First-principles data

DFT (r2SCAN) run on NbAs (P-6m2) finished: density of states within about 0.2 eV of the Fermi energy = 0.181 states/eV per atom, mean carrier speed at the Fermi energy = 3.691 10⁵ m/s, intraband plasma frequency ωp (isotropic average) = 1.970 eV, intraband plasma frequency ωp (E ∥ ab) = 1.699 eV, intraband plasma frequency ωp (E ∥ c) = 2.422 eV, bulk resistivity × MFP, directional mean = 52.63 10⁻¹⁶ Ω m²
DFT (PBEsol) run on RbLi2As (R-3m) (remark: without LO-TO splitting) finished: highest Γ-point phonon frequency = 432 cm^-1
DFT (PBEsol) run on Au3Ti (I4/mmm) finished: mean atomic volume = 16.6 Å3/atom
DFT (r2SCAN) run on Zr3PtNi2Zn3 (P-62m) (remark: without LO-TO splitting) finished: highest Γ-point phonon frequency = 232 cm^-1
hybrid DFT (HSE06) run on Sc3RuAl3Sn2 (P-62m) finished: theoretical bandgap energy = 0.00 eV
DFT (PBEsol) run on AlIn4PAs4 (Imm2), at a pressure of 1.5 GPa finished: theoretical smallest direct gap = 0.288 eV
SCAN run on MgBa3O (Pm-3m), biaxially strained by -1% in the (001) plane finished: mean atomic volume = 34.6 Å3/atom
DFT (PBEsol) run on Al2CO (P-4m2) finished: elastic tensor component C13 = 123.6 GPa, elastic tensor component C33 = 160.7 GPa, elastic tensor component C44 = 133.4 GPa, ν_VRH = 0.253, longitudinal sound velocity vl (polycrystalline) = 9.551 km s⁻¹, aggregate shear-wave velocity VS = 5.492 km s⁻¹
DFT (PBEsol) run on Sr2KO6I (R-3), biaxially strained by +0.75% in the (11-20) plane finished: total (electronic + ionic) dielectric constant = 10.4
SevenNet-0+D3(BJ) (machine-learned potential) run on Cd3PbSe3S (Cm) finished: shear modulus (VRH average) = 7.11 GPa, E_Hill = 20.11 GPa, maximum phonon frequency at Γ (simulation cell) = 253.1 cm^-1, PbCd3Se4–PbCd3S4 mixing energy (I-42m endmembers as reference) = -1.808 meV per atom, ν_VRH = 0.414, longitudinal sound velocity vl (polycrystalline) = 2.929 km s⁻¹
DFT (r2SCAN) run on SnGeO4 (P-421m) finished: mean atomic volume = 10.7 Å3/atom
DFT (r2SCAN) run on ZnHg2Cd2Te5 (R3m) finished: a-axis lattice constant = 4.579 Å, c-axis lattice parameter = 56.16 Å, ρ_calc = 6.495 g/cm3, ⟨dNN⟩ = 2.782 Å
DFT (PBEsol) run on Cu2AuAsTe4 (I-42m) finished: formation energy = 0.03 eV atom⁻¹
DFT (PBEsol) run on HfBaP2O8 (P-3m1), +1.5% equibiaxial strain in (0001), other strain components zero (remark: without LO-TO splitting) finished: highest Γ-point phonon frequency = 1172 cm^-1
DFT (LDA) run on Zn3SnMgO5 (Imm2) finished: density of states within about 0.2 eV of the Fermi energy = 0.035 states/eV per atom
hybrid DFT (HSE06) run on GaAgPdBa (R3m) finished: Debye temperature from elastic wave velocities = 182.5 K